HSE06 hybrid DFT predicts that Rb$_2$Na$_2$HgP$_2$ (R$\bar{3}$m) has a computed E$_g$ of 1.51 eV.